formula	symmetry	method	electron-phonon coupling constant λ	mean free path of electrons at room temperature [nm]
B2 AlRu	Pm-3m	r2SCAN	0.389	8.762
TiZrSi4	F222	PBEsol	0.324	10.77